First-principles data

CeMnFeGe2 [No. 119] was studied in SCAN+rVV10, where its DOS near EF (about ±0.4 eV) equals 1.329 states/eV per atom, its electron spin polarization in an energy window around EF equals 37.28 % and its max. atomic spin moment ms equals 3.035 μB. Within HSE06 hybrid DFT, a (100)-oriented film of SrAu2Al2 (about 9 Å thick (on the ordered crystal's own axes), with Ga for the outermost Al) is found to have a DOS near EF (about ±0.2 eV) of 0.516 states/eV per atom. Within r2SCAN meta-GGA, Al substituting for In (site 2 of 5) in In5GaP4Sb2 [Cm] (1 in 15) is found to have an energy of substitution of -0.51 eV. LaGaAl2O6 [P-1] was studied in MACE-MPA-0+D3(BJ) (machine-learned potential) (remark: doubtful: the cell and its end members may not have kept one structure), where its ΔH_mix relative to LaAlO3 (P21/m) and GaAlO3 (P21/m) equals 13.45 meV/atom. Within HSE06 hybrid DFT, Cu-site Zn in Pt2AuCu [No. 194] (12.5% Zn) is found to have a DOS near EF (about ±0.4 eV) of 0.351 states/eV per atom. Within r2SCAN meta-GGA, the (10-10) surface of Sr2RuGa3 [No. 194] (14.9 Å film) is found to have a nearest-neighbor distance averaged over all atoms of 2.788 Å, a z_max − z_min of the slab's atomic positions of 13.55 Å and a min. internuclear distance of 2.528 Å. NiAs-type MgTe [P63/mmc] was studied in r2SCAN meta-GGA, where its unit-cell parameter a equals 4.208 Å and its cell parameter along the c axis equals 6.865 Å. The (110) surface of HfPd2In [P4/mmm] (7.1 Å film) was studied in DFT (PBEsol), where its vacuum work function equals 4.37 eV. Within DFT (PBEsol), Mo substituting for Fe in ScFeC2 [P4/nmm] (1 in 8) is found to have a unit-cell parameter a of 3.335 Å, a cell parameter along the c axis of 7.285 Å, a mean dopant-site bond length (CN = 4) of 2.189 Å and a lattice volume change on a per-atom basis of 2.210 %. Within r²SCAN+D4, Mg3Zn3Se4Te2 [No. 156] is found to have a calculated widest band gap in the vicinity of the Fermi level of 1.496 eV and a calculated energy separation between the highest filled and lowest empty states of 1.496 eV. The (11-20) surface of HfAgZn [No. 187] (9.0 Å film) was studied in HSE06 hybrid DFT (remark: doubtful: it includes the strain energy of another functional's geometry), where its γ_surf equals 1.56 J m-2. Within HSE12, CuIrS2 [No. 11] is found to have a calculated direct band gap of 2.472 eV. Within HISS+SOC, InAl3P2Sb2 [No. 156] is found to have an electron band mass of 0.23 m_0. Within WC, Ti-site La in ilmenite nickel titanate (1 in 8) (remark: not the ground state) is found to have a net magnetic moment of the simulation cell (spin only) of 15 μB and a max. atomic spin moment ms of 1.498 μB. The (101) surface of Nb2PdSi2 [P4/mbm] (12.7 Å film) was studied in rev-vdW-DF2 (remark: doubtful: it includes the strain energy of another functional's geometry), where its γ_surf equals 2.49 J m-2. Within SevenNet-0+D3(BJ) (machine-learned potential), SrSbO2Cl [No. 63] is found to have a mean atomic volume of 18.8 Å³/atom. Within SCAN+rVV10, the (11-20) surface of CoNi2InSb [P-6m2] (8.2 Å film) is found to have a net spin moment of 0.32 Bohr magnetons per atom. S-site Se (site 5 of 8) in TaNb2WS8 [No. 160] (1 in 24) was studied in rVV10, where its DOS near EF (about ±0.4 eV) equals 0.539 states/eV per atom. Within MS-PBEl, a neutral W vacancy (next to 4 Ti and 4 W) in TiTaW2 [No. 164] (36-atom cell, from the pure elements) (remark: doubtful: it includes the strain energy of another functional's geometry) is found to have a formation energy E_f of 3.78 eV. Within r2SCAN meta-GGA, La2Ag4InGa3 [No. 115] is found to have a DOS near EF (about ±0.4 eV) of 0.569 states/eV per atom. Ca4TeSF4 [No. 65] was studied in DFT (PBEsol) (remark: doubtful: it relaxed to a cell whose proportions differ from the given one's by over 8%), where its speed of sound (longitudinal, polycrystalline) equals 5.154 km s⁻¹, its shear sound speed (polycrystalline) equals 2.658 km s⁻¹ and its Debye characteristic temperature from elastic data equals 339.8 K. A neutral H interstitial defect in Zr5Pb3 [No. 193] (32-atom cell) was studied in r2SCAN meta-GGA, where its DOS near EF (about ±0.4 eV) equals 0.690 states/eV per atom. MoSSe [R3m] was studied in r²SCAN+D3(BJ)+SOC, where its electron band mass equals 0.64 m_0. A neutral Ge vacancy (next to 2 Ge and 7 Sc) in Sc3Ge4 [No. 63] (42-atom cell, Ge-rich) was studied in HSE06 hybrid DFT (remark: doubtful: it includes the strain energy of another functional's geometry), where its formation energy E_f equals 1.74 eV. Within PBEsol+U, LaRh2Si2 [No. 69] is found to have a DOS near EF (about ±0.4 eV) of 0.527 states/eV per atom. Within DFT-LDA, Mg-site Li in MgYAu2 [No. 194] (1 in 8) (remark: doubtful: it includes the strain energy of another functional's geometry) is found to have an energy of substitution of 0.32 eV. LaY3Te4 [No. 65] was studied in r2SCAN meta-GGA, where its unit-cell parameter a equals 8.861 Å, its length of lattice vector b equals 12.50 Å and its cell parameter along the c axis equals 4.408 Å. The (11-20) surface of HgGa4P4Se [No. 160] (7.8 Å film) was studied in TM, where its E_vac − E_VBM equals 5.45 eV. CaPt2GeSi [No. 129] was studied in mTASK, where its DOS near EF (about ±0.4 eV) equals 0.371 states/eV per atom. The (100) surface of LaAgCuGe2 [No. 119] (6.4 Å film) was studied in HSE06 hybrid DFT (remark: doubtful: it includes the strain energy of another functional's geometry), where its γ_surf equals 1.30 J m-2. Within r2SCAN meta-GGA, the (11-20) surface of zirconium carbosulfide MAX phase [No. 194] (8.5 Å film) is found to have a nearest-neighbor distance averaged over all atoms of 2.334 Å, a z_max − z_min of the slab's atomic positions of 7.267 Å and a min. internuclear distance of 2.218 Å. Bi2PoSe2 [R3m] was studied in vdW-DF-C09, where its shear modulus (VRH average) equals 25.29 GPa, its isotropic Young's modulus in the Voigt–Reuss–Hill (VRH) scheme equals 64.35 GPa, its stiffness matrix element C11 equals 87.73 GPa, its stiffness matrix element C12 equals 25.09 GPa and its stiffness matrix element C13 equals 34.91 GPa.